DFT-PBEsol gives MnGaSn (space group I4/mmm) (spins alternating (100) planes) a mean density of states in a window of roughly ±0.4 eV centred on E_F of 0.661 states/eV per atom, a highest spin moment of any atom of 2.606 μ_B and a ΔE vs. FM start of 66.06 meV per Mn atom.

DFT-PBEsol gives TaPb2 (space group #70) (+2% strain applied along the [010] axis) a mean density of states in a window of roughly ±0.4 eV centred on E_F of 0.546 states/eV per atom, a strain energy E_s of 3.794 meV/atom and a σ_uniaxial (tensile > 0) of 2.378 GPa.

DFT-r2SCAN predicts that Fe6In2SnSb (space group #187) (NSP calculation) has a mean density of states in a window of roughly ±0.4 eV centred on E_F of 1.892 states/eV per atom and an energy difference E − E(FM start) of 959.6 meV per Fe atom.

MS-PBEl gives Sn2Re2Se5Te3 (space group #156) (external pressure of 4 GPa) (remark: doubtful: the average over energy may be far from the value at the Fermi level itself, and can even change the other way) a mean density of states in a window of roughly ±0.4 eV centred on E_F of 0.554 states/eV per atom.

DFT-PBEsol predicts that Pd6CuAuIn2 (space group #2) has a mean density of states in a window of roughly ±0.4 eV centred on E_F of 0.430 states/eV per atom.

rev-vdW-DF2+SOC gives Fe3PtNi2 (space group #51) a mean density of states in a window of roughly ±0.4 eV centred on E_F of 0.859 states/eV per atom, a highest spin moment of any atom of 2.694 μ_B and a largest magnitude of the atomic orbital moment μ_L of 0.064 μ_B.

DFT (LDA) gives Cu2Sn3ZnO6 (space group #99) (lattice fixed to that of Cd2Sn3ZnO6) a mean density of states in a window of roughly ±0.4 eV centred on E_F of 0.370 states/eV per atom.

OFR2 predicts that SnPbSi6C4Ge4 (space group #38) has a mean density of states in a window of roughly ±0.4 eV centred on E_F of 0.243 states/eV per atom.

mBEEF gives Ta3WAl12 (space group #71) ((001) in-plane biaxial strain of +3%) a mean density of states in a window of roughly ±0.4 eV centred on E_F of 0.297 states/eV per atom.

r2SCAN+D3(BJ) gives VSn2Pt2S10 (space group P-3m1) (on the lattice of VSn2Pt2Se10) a mean density of states in a window of roughly ±0.4 eV centred on E_F of 0.238 states/eV per atom, a spin polarization near E_F of 73.33 % and a highest spin moment of any atom of 1.643 μ_B.

DFT-r2SCAN predicts that Mg2Hf2SbAs (space group #63) (under biaxial strain of +1% in the (001) plane, other dimensions fixed) has a mean density of states in a window of roughly ±0.4 eV centred on E_F of 0.405 states/eV per atom, a strain energy E_s of 2.832 meV/atom and a mean in-plane normal stress in the tension-positive convention of 2.042 GPa.

DFT-r2SCAN predicts that Cu2HgGeTe4 (space group #39) has a mean density of states in a window of roughly ±0.4 eV centred on E_F of 0.295 states/eV per atom and an E − E(I-42m ordering) of 56.37 meV/atom.

GAM gives Cr2VNb2N5 (space group P-1) (C2/m order) a mean density of states in a window of roughly ±0.4 eV centred on E_F of 0.480 states/eV per atom, a spin polarization near E_F of 47.24 % and a highest spin moment of any atom of 2.900 μ_B.

DFT-r2SCAN predicts that Ti8Co4SnSb3 (space group #8) has a mean density of states in a window of roughly ±0.4 eV centred on E_F of 0.732 states/eV per atom.

GFN1-xTB (tight binding) gives PdPt3Se8 (space group #148) ((0001) in-plane biaxial strain of +0.8%) a mean density of states in a window of roughly ±0.4 eV centred on E_F of 0.474 states/eV per atom, a strain energy E_s of 0.914 meV/atom and a mean in-plane normal stress in the tension-positive convention of 0.826 GPa.

DFT-HSE06 predicts that Hf10PdPt (space group #12) has a mean density of states in a window of roughly ±0.4 eV centred on E_F of 0.841 states/eV per atom.